Q: What does DFT (PBEsol) give for orthorhombic ZrAg2Rb2Se4 (space group C222)?
A: The atomic volume is 29 Å^3/atom.

Q: What does DFT (PBEsol) give for tetragonal Al4Ag2PtIr (space group P4mm)?
A: The atomic volume is 15 Å^3/atom.

Task: estimate the r2SCAN meta-GGA result for Cs5AuO2Te (space group P4/mmm) (-1.5% uniaxial strain along [001]).
Answer: atomic volume 39 Å^3/atom

Q: What does DFT-LDA give for cubic AlBaBr6 (space group Fm-3m)?
A: The atomic volume is 42 Å^3/atom.

Task: estimate the MACE-MPA-0+D3(BJ) (machine-learned potential) result for orthorhombic C2HCl5 (space group Pnma) (1 GPa).
Answer: atomic volume 19 Å^3/atom

Task: estimate the HSE06 hybrid DFT result for LaAlP2O6 (space group R-3m) (at 5 GPa).
Answer: atomic volume 11 Å^3/atom

Q: What does PET-OMAD-S (machine-learned potential) give for monoclinic NiCoRu6Mo4 (space group Cm) (+0.75% strain applied along the [001] axis)?
A: The atomic volume is 14 Å^3/atom.

Q: What does r2SCAN meta-GGA give for hexagonal VNb4C3 (space group P63/mmc)?
A: The atomic volume is 13 Å^3/atom.

Q: What does r2SCAN meta-GGA give for cubic Cu16Rh4TiTa3 (space group P-43m) (6 GPa)?
A: The atomic volume is 12 Å^3/atom.

Q: What does DFT (PBEsol) give for tetragonal CdPb4S4Te (space group I4/m)?
A: The atomic volume is 26 Å^3/atom.

Q: What does rev-vdW-DF2 give for tetragonal SnBeLi2Se4 (space group I-4) (1 GPa)?
A: The atomic volume is 23 Å^3/atom.

Q: What does DFT (PBEsol) give for tetragonal AlWGe (space group I4mm)?
A: The atomic volume is 15 Å^3/atom.

Task: estimate the PET-OMat-S (machine-learned potential) result for monoclinic In2Cu2MgS5 (space group Cm).
Answer: atomic volume 22 Å^3/atom

Task: estimate the r2SCAN meta-GGA result for rhombohedral In5N3Sb2 (space group R3m).
Answer: atomic volume 21 Å^3/atom

Task: estimate the SevenNet-0 (machine-learned potential) result for rhombohedral Al2Cu4Ni (space group R-3m).
Answer: atomic volume 13 Å^3/atom

Q: What does r2SCAN meta-GGA give for trigonal Sn2CuNi8In (space group P3m1)?
A: The atomic volume is 13 Å^3/atom.

Q: What does r2SCAN meta-GGA give for orthorhombic LaBaGe2 (space group Cmcm)?
A: The atomic volume is 30 Å^3/atom.

Q: What does r2SCAN+D4 give for monoclinic C18H10O2 (space group P21/c)?
A: The atomic volume is 10 Å^3/atom.

Q: What does rigid-ion Morse (force field) give for monoclinic TiCaGe2O7 (space group C2) (biaxially strained by +0.5% in the (001) plane)?
A: The atomic volume is 13 Å^3/atom.

Task: estimate the r2SCAN meta-GGA result for Li2ZnBr2I2 (space group P1) (+2% uniaxial strain along [010]).
Answer: atomic volume 31 Å^3/atom

Q: What does PET-MAD-S 1.6 (machine-learned potential) give for Fr4ZnP2 (space group R-3m)?
A: The atomic volume is 44 Å^3/atom.

Q: What does PET-OMAD-S (machine-learned potential) give for rhombohedral Mg4HgS2Te3 (space group R3m)?
A: The atomic volume is 29 Å^3/atom.

Task: estimate the MACE-MPA-0+D3(BJ) (machine-learned potential) result for rhombohedral CS2 (space group R-3c) (remark: doubtful: it relaxed to a cell whose proportions differ from the given one's by over 8%).
Answer: atomic volume 26 Å^3/atom

Task: estimate the PET-MAD-S 1.6 (machine-learned potential) result for tetragonal Ga2In4N3As3 (space group P-4m2).
Answer: atomic volume 20 Å^3/atom